Computed values

Task: estimate the HISS result for a nanosheet of monoclinic Ga$_2$In$_4$Te$_3$Se$_3$ (Cm, monoclinic) (2 layers thick) (remark: doubtful).
Answer: electron affinity χ 3.91 eV

Q: What does HSE06 give for a neutral S monovacancy (next to 3 In and 1 Sn) in rhombohedral AuIn$_3$Sn$_2$S$_8$ (R3m, rhombohedral) (28-site supercell, all Δμ = 0 relative to the elemental phases) (remark: doubtful: it includes the strain energy of another functional's geometry)?
A: The energy of formation is 1.35 eV.

Task: estimate the HSE06 result for the tetragonal NiTiHfSi$_2$ (100) surface (I$\bar{4}$m2, tetragonal) (slab thickness = 3.8 Å).
Answer: calculated electronic band gap 0.28 eV

Q: What does r2SCAN give for a neutral S monovacancy (site 2 of 3) in triclinic Ga$_2$MnS$_3$Te (P1, triclinic) (35-atom host supercell)?
A: The average outward relaxation of the first-neighbor shell around the defect is -0.150 Å and the maximum displacement of a host atom from its unrelaxed position is 0.610 Å.

Q: What does LDA give for a neutral Al monovacancy (site 1 of 2) in monoclinic AlGa$_2$P$_3$ (Pm, monoclinic) (24-atom host supercell) (remark: doubtful)?
A: The net spin magnetic moment per cell is 0.090 μB and the maximum spin magnetic moment on a single atom is 0.032 μB.

Task: estimate the r2SCAN+rVV10 result for triclinic Re$_3$Cl$_8$F (P1, triclinic) (short dopant–dopant distance).
Answer: minimum distance between the two fluorine atoms 2.751 Å

Q: What does r2SCAN give for an In dopant on a Ge site (next to 1 Ge, 4 Si, 1 V and 4 W) in tetragonal W$_2$VGe$_3$Si$_3$ (I4mm, tetragonal) (1 of 12 replaced)?
A: The ΔE$_{sub}$ is 1.42 eV.

Task: estimate the r2SCAN result for a neutral B interstitial in Ta2VN3 (P-6m2) (24-atom cell, from the pure elements).
Answer: energy of formation 5.68 eV

Task: estimate the HSE06 result for orthorhombic Zn$_5$Se$_4$Te (Imm2, orthorhombic).
Answer: calculated largest gap near E$_F$ 1.950 eV and calculated electronic gap between occupied and empty levels 1.950 eV

Task: estimate the PBEsol+D3(BJ) result for a P dopant on a Te site (site 2 of 4) in monoclinic Sb$_6$S$_2$Te$_7$ (C2/m, monoclinic) (1 of 21 replaced) (remark: doubtful: it includes the strain energy of another functional's geometry).
Answer: ΔE$_{sub}$ 1.13 eV

Q: What does mBEEF give for the (110) surface of WMn2Ga (Fm-3m) (8.3 Å film)?
A: The calculated electronic band gap is 0.00 eV.

Task: estimate the r2SCAN result for a Ti dopant on a Zr site (site 1 of 2) in tetragonal Zr$_4$HfN$_5$ (I4/mmm, tetragonal) (x_Ti = 12.5%).
Answer: DOS within ~0.4 eV of E$_F$ 0.335 states/eV per atom